{"compound": "C8H22Al2F2N2O8P2", "space_group": "P-1", "method": "r2SCAN+rVV10", "ΔE_f [eV per atom]": -1.05}
{"compound": "SrRh2GaGe", "space_group": "P4/nmm", "method": "r²SCAN", "Ga NQCC (absolute value) [MHz]": 4.06, "frequency of the uppermost Ga NQR line [MHz]": 2.03, "V_zz at the Ge nucleus [×10²¹ V/m²]": -4.40, "EFG asymmetry parameter η at the Ge site": 0.00, "Ge NQCC (absolute value) [MHz]": 20.8, "frequency of the uppermost Ge NQR line [MHz]": 3.47}